First-principles data

r²SCAN run on orthorhombic Sr₂MnMoN₄ [Pmmn, No. 59] finished: mh* along b = 0.47 mₑ, mh* (∥ c) = 3.5 mₑ, a-axis hole mass mh,a = 7.7 mₑ
r²SCAN run on tetragonal MgPdPtZn [I-4m2, No. 119] (remark: metallic, and in good metals electrons carry most of the heat) finished: bulk/shear modulus ratio = 2.43, speed of sound (longitudinal) = 4.54 km/s, shear sound velocity = 2.34 km/s, mean acoustic wave velocity = 2.62 km/s, θD = 319 K, lower limit of lattice thermal conductivity = 0.86 W/(m K)